Simulation summary

At the HSE06 hybrid DFT level, InAl2N3 in Cm shows a computed band-gap energy of 2.9 eV.